First-principles data

Crystal  Space group  Method  Smallest vertical gap relative to the band gap Eg, both from DD-r2SCANH [eV]
La2O2(C4O4)  C2/m, monoclinic  DD-r²SCANH with spin-orbit coupling  0.19